Compound; Symmetry; Functional; Computed band gap [eV]
tetragonal Cu2EuBaS2F2; P4mm; hybrid DFT (HSE06); 2.28